Simulation summary

At the HISS level, a Sr atom occupying a Hf lattice site (Sr_Hf) in ferroelectric orthorhombic hafnium dioxide (total magnetic moment 1 μB for q = +1 and 0 μB for q = 0) (remark: the same atoms are lower as another defect; such values missed their lab check) shows a vertical transition energy for radiative electron capture, initial charge state +1 of 4.25 eV and a vertical photoionisation energy for hole release from charge state +1 of 2.72 eV.

At the HISS level, an Al-on-N antisite defect (Al_N) in wurtzite aluminum nitride (space group P6_3mc) (total magnetic moment 2 μB for q = 0 and 1 μB for q = -1) (remark: such values missed their lab check) shows a vertical transition energy for radiative electron capture, initial charge state 0 of 1.32 eV, a vertical electron photoionization energy of the defect in charge state -1 of 2.77 eV, an E_em^vert (h⁺ capture, initial q = -1) of 3.85 eV and a vertical photoionisation energy for hole release from charge state 0 of 5.30 eV.